Calculated properties

Within r²SCAN, rhombohedral Al4InP5 (R3m) (+1% (0001) biaxial strain) is found to have a strain energy per atom of 2.479 meV per atom and an average in-plane normal stress (+ tensile, − compressive) of 1.833 GPa.
Within r²SCAN, moganite (SiO2) (C2/c) (+3% biaxial strain in the (100) plane) is found to have a strain energy per atom of 3.870 meV per atom and an average in-plane normal stress (+ tensile, − compressive) of 1.536 GPa.
Within r²SCAN+rVV10, B-type scandium sesquioxide (C2/m) (-0.75% [001] uniaxial strain) is found to have a strain energy per atom of 0.633 meV per atom and a uniaxial stress σ (positive in tension) of -2.447 GPa.
Within SevenNet-l3i5 (machine-learned potential), hexagonal NiFeP (P-62m) (strained +3.6% in shear between [11-20] and [0001]) is found to have a strain energy per atom of 3.145 meV per atom and a shear stress σ_s of 2.572 GPa.